Crystal & Symmetry & Case & Functional & Remark & Result \\
\hline
Fe₂Co₄Si₃Ge & #25 & - & OFR2 & - & density of states within about 0.4 eV of the Fermi level 0.714 states/eV per atom; spin polarisation near the Fermi level -22.68 %; largest spin moment on one atom 2.137 μB \\
Pt₇Cu & #225 & lead atom occupying a platinum lattice site (next to 2 Cu and 10 Pt), dopant: Pb, 14.3% & mBEEF & - & density of states within about 0.4 eV of the Fermi level 0.659 states/eV per atom \\
Ta₃W₃C₂N₄ & #156 & oxygen atom occupying a nitrogen lattice site (site 3 of 4), on 1 of 16 sublattice sites & PBEsol & - & density of states within about 0.4 eV of the Fermi level 0.238 states/eV per atom \\
Pt₂Al₃ & #164 & - & r2SCAN & - & density of states within about 0.4 eV of the Fermi level 0.185 states/eV per atom \\
AgAuCu₂In₈ & #139 & - & HSE12+SOC & - & density of states within about 0.4 eV of the Fermi level 0.298 states/eV per atom; energy of mixing from AuCuIn4 and AgCuIn4 in the P4/mmm structure 2.086 meV/atom \\
IrNi5 & Amm2 & neutral Ni vacancy (site 3 of 5), 36-atom cell & r2SCAN & - & density of states within about 0.4 eV of the Fermi level 1.231 states/eV per atom; spin polarisation near the Fermi level -62.18 %; net spin moment of the cell 26.26 μB; largest spin moment on one atom 0.917 μB \\
YMnSi & #62 & neutral yttrium antisite on the manganese site, 24-atom simulation cell & HSE12 & - & density of states within about 0.4 eV of the Fermi level 0.371 states/eV per atom; spin polarisation near the Fermi level -0.35 %; net spin moment of the cell 6.593 μB; largest spin moment on one atom 4.287 μB \\
Pd₃Cu₂In & #12 & tin atom occupying an indium lattice site, on 1 of 6 sublattice sites & BLYP & - & density of states within about 0.4 eV of the Fermi level 0.294 states/eV per atom \\
W₅Mo₇ & #12 & niobium atom occupying a tungsten lattice site (next to 6 Mo and 2 W), on 1 of 15 sublattice sites & LDA & doubtful & density of states within about 0.4 eV of the Fermi level 0.547 states/eV per atom \\
Zr₄MoIr₃ & #139 & ruthenium atom occupying an iridium lattice site (site 2 of 2), on 1 of 12 sublattice sites & LDA & - & density of states within about 0.4 eV of the Fermi level 0.507 states/eV per atom \\
La₂Au₃Zn₄Ga & #115 & aluminum atom occupying a zinc lattice site (site 1 of 3), on 1 of 16 sublattice sites & HSE06 & - & density of states within about 0.4 eV of the Fermi level 0.513 states/eV per atom \\
B2 TiRu & #221 & beryllium atom occupying a ruthenium lattice site, on 1 of 16 sublattice sites & PBEsol & - & density of states within about 0.4 eV of the Fermi level 0.338 states/eV per atom \\